Calculated properties

| Compound | Space group | Functional | Remark | Mixing enthalpy with respect to Pmm2 Cs4Au3Ag and Pmm2 Cs4Cu3Ag [meV atom⁻¹] |
|---|---|---|---|---|
| orthorhombic Cs4Cu2AuAg | Pmm2, no. 25 | SCAN+rVV10 | doubtful: it includes the strain energy of another functional's geometry | -15.00 |
| Cs4CuAu2Ag | Pmm2 | SCAN+rVV10 | doubtful: it includes the strain energy of another functional's geometry | -17.30 |